{"formula": "wurtzite aluminum nitride", "case": "boron–yttrium defect pair (BAl–YAl), charge 0, atom: Y with 5 N at 2.15 to 2.68 Å, part of the defect", "xc": "PBEsol ΔSCF on r²SCAN geometries", "remark": "such values missed their lab check, which had only other elements", "Y 3d XPS chemical shift vs. Y on the Al site (q = 0) [eV]": 0.23}
{"formula": "single HfOF2 sheet adopting the NbOI2 crystal structure", "case": "without the polar distortion, at its own equilibrium lattice", "xc": "DFT-r2SCAN", "remark": "not checked against measurements; it has no polar well", "energy relative to the polar phase [meV per 8-atom cell]": 0.0}
{"formula": "TiN(111) with a complete O monolayer at the would-be N positions and 1/3 ML of H bound to O", "case": "Hf atom (in C8H27HfN4; bonded to 4 N, and to O of the surface) of reacted Hf(NMe2)4 (turned into C8H27HfN4 (with H3 from the slab, on O)), surface coverage 0.62 nm⁻²", "xc": "PBEsol ΔSCF on r²SCAN+rVV10 geometries", "remark": "its lab check passed, but had no case like this; an idealized termination; its calibration, in a metal, may not carry over; other products may be lower; less sure for a transition metal in a compound", "Hf 4f7/2 core-level binding energy relative to E_F (calibrated against one experimental peak) [eV]": 16.70}
{"formula": "β-gallium oxide", "sg": "#12", "case": "indium–zinc defect pair (InGa–ZnGa), charge 0, spin 1/2, on the Ga site with 4 O at a mean 1.84 Å and the Ga site with 6 O at a mean 2.00 Å, about Cs symmetry, nucleus: Ga with 4 O at 1.83 to 1.87 Å, 4.44 Å from the atom with the most spin, mean of 2 alike", "xc": "DFT-HSE06", "remark": "the isotropic part lacks core polarization", "gallium-69 contact hyperfine constant [MHz]": -3.32, "b(⁶⁹Ga) (axial hf term, A∥ = a + 2b) [MHz]": 0.74}
{"formula": "amorphous oxide with a metal composition of In:Ga:Zn = 3:1:1", "case": "O atom (neighbours In at 2.04 Å (which has 4 O), In at 2.05 Å (6 O), In at 2.10 Å (5 O)), sample 6, generated by quenching, no defect introduced, smeared by 1 eV, energy axis anchored to the peak position measured for ZnO", "xc": "r²SCAN with half a core hole", "remark": "such values missed their lab check; a learned potential made the glass", "leading-edge position of the O K-edge XAS at σ_abs = 0.25 Mb [eV]": 531.68, "centre of gravity of the oxygen K-edge X-ray absorption spectrum over 528–548 eV [eV]": 538.46, "oxygen K-edge absorption peak energy (1st of 3 peaks) [eV]": 533.8, "energy position of oxygen K-edge XANES peak 2 of 3 [eV]": 538.3, "energy of the 3rd of 3 peaks in the O K-edge XAS spectrum [eV]": 546.8}
{"formula": "gaseous ZnBr", "case": "name: zinc monobromide", "xc": "binary-encounter-Bethe (BEB) theory on G0W0 levels//ωB97X-D3(BJ)", "remark": "not checked against measurements", "Maxwellian EII rate coefficient at kT_e = 2 eV [m³/s]": 4.2e-16, "Maxwellian EII rate coefficient at kT_e = 3 eV [m³/s]": 2.9e-15, "Maxwellian EII rate coefficient at kT_e = 5 eV [m³/s]": 1.6e-14, "Maxwellian EII rate coefficient at kT_e = 10 eV [m³/s]": 6.8e-14}
{"formula": "iridium (Ir)", "sg": "#225", "case": "Y_Ir at the 1/2⟨110⟩ edge dislocation, slip vector 1/2⟨110⟩ on (111), line sense along ⟨112⟩, one defect per 9.4 Å of dislocation length", "xc": "DFT-PBEsol", "remark": "the same calculation in r2SCAN missed its lab check in other metals", "defect–dislocation binding energy, positive for attraction [eV]": 3.40}
{"formula": "low quartz (silica)", "case": "carbon–vacancy defect pair (CSi–VO), spin magnetic moments of 1 and 0 μB in charge states +1 and 0, respectively, metastable in charge state +1", "xc": "DD-r²SCAN", "remark": "one charge is never the lowest (negative U); other motions may carry the capture; one vibration describes it poorly; such barriers missed their lab check, and real ones can be far lower", "Marcus barrier height for electron trapping at the defect with charge +1 [eV]": 0.26}
{"formula": "diamond cubic Si", "sg": "Fd-3m", "case": "S on Si's site next to interstitial N, in its lowest form at each charge", "xc": "DFT-r2SCAN", "lowest eigenvalue of the elastic dipole tensor in charge state +1, with the Fermi level at the VBM (positive for lattice expansion) [eV]": -0.9, "intermediate principal component of the defect elastic dipole in charge state +1, Fermi energy at the valence-band maximum, positive for a defect that expands the host [eV]": 1.3, "highest elastic dipole principal value for the defect with charge +1, Fermi level at the top of the valence band (expansion positive) [eV]": 19.1}
{"formula": "the reaction MoF6* → MoF5* + F* on Si-terminated Mo3Si(110) precovered with 3.0 N(CH3)2 per nm²", "case": "1.35 nm² cell", "xc": "harmonic transition-state theory on optB88-vdW//rev-vdW-DF2", "remark": "the same calculation in rev-vdW-DF2 missed its lab check on clean surfaces' barriers; the layer rearranges into a higher form than its reference, and a lower one may exist; may be too fast, as any rise to the separated fragments isn't counted", "decadic logarithm of the forward rate coefficient in s⁻¹ at 200 °C": 5.5, "decadic logarithm of the forward rate coefficient in s⁻¹ at 300 °C": 6.7, "decadic logarithm of the forward rate coefficient in s⁻¹ at 400 °C": 7.5}
{"formula": "RhCl(CO)2 adsorbed on the Rh(211) surface precovered with 5.6 × 10^14 Al atoms/cm²", "case": "simulation cell of 1.07 nm² in the surface plane", "xc": "RPBE//rev-vdW-DF2", "remark": "the same calculation in rev-vdW-DF2 missed its lab check on clean surfaces; a ligand is bound by another atom than usual; an adsorbed state may be short-lived; it may split as it lands", "binding energy to the surface (negative if bound) [eV]": -2.61, "change in adsorbate binding energy from the clean surface (positive = weakened, negative = strengthened) [eV]": 0.03}
{"formula": "gas-phase dissociative ionization e⁻ + Mg(NH2)(NHtBu) → Mg(NH2)⁺ + NHtBu + 2 e⁻", "xc": "CCSD(T)//ωB97X-D3(BJ)", "remark": "not checked against measurements", "thermochemical threshold at 0 K [eV]": 10.50}